DFT results

tetragonal Ti2TaO6 (001) (P42/mnm), 4.5-Å-thick slab by PBEsol+DMFT → largest lasting moment of a d shell in the paramagnet 0.379 μB, largest instantaneous moment of a d shell 1.269 μB, mass enhancement of the quasiparticles 2.169